DFT results

- ZnHfN2 (Pna21): r²SCAN density 8.42 g/cm3, energy above the lowest-energy combination of other phases 66 meV per atom, cohesive energy 5.48 eV per atom
- K2BeGeTe4 (I-42m): r²SCAN+rVV10 calculated energy band gap 0.66 eV
- CsNd2Ag3Te5 (Cmcm), neutral Te-site vacancy (VTe), Te-rich conditions: r²SCAN+rVV10 defect formation enthalpy ΔHf 2.52 eV
- Ga4SnSb2Te (I-42m): r²SCAN density 5.43 g/cm3, energy above the lowest-energy combination of other phases 18 meV per atom, cohesive energy 2.95 eV per atom
- (10-14) ordered Ta0.5Nb0.5C surface (R-3m): r²SCAN (remark: on (10−14), O next to Ta, H to C) r²SCAN co-adsorption energy of adjacent H2O fragments -0.57 eV
- In11VMo12O48 (Cmmm): HSE density 6.31 g/cm3, energy above the lowest-energy combination of other phases 15 meV per atom
- hexagonal tungsten bronze-type AlF3: HSE calculated energy band gap 10.26 eV [experiment: AlF3 (R-3c): band gap 11.0 eV (approximate value)]
- (10-1) ordered Hf0.75Ti0.25V2 surface (Cm): r²SCAN surface energy σ 2.20 J m-2
- Cd6MnO8 (Fm-3m): r²SCAN enthalpy of formation -1.41 eV per atom
- AlN (Fm-3m), no spin: r²SCAN calculated energy band gap 5.52 eV [experiment: AlN (wurtzite, P63mc): band gap 6.28 eV (300 K)]
- Zn2TiON2 (P63mc): r²SCAN density 5.18 g/cm3, energy above the lowest-energy combination of other phases -2 meV per atom, cohesive energy 4.60 eV per atom
- Tl2GeO3 (Cmc21): r²SCAN+rVV10 cell volume per atom 17.8 Å³ per atom
- Ta5B6 (Cmmm), dilute P impurity: r²SCAN dilute heat of solution of P 1.28 eV, E_sol(P) at the solubility limit 2.05 eV, volume change per P solute atom 6.0 Å3
- La18Ni12O41 (Cm): r²SCAN+U calculated energy band gap 0.61 eV
- Hf2WO6 (C2/m): r²SCAN+U+rVV10 net magnetization 0.00 μ_B/atom
- MnZn5 (Cmmm): r²SCAN bulk modulus B 92 GPa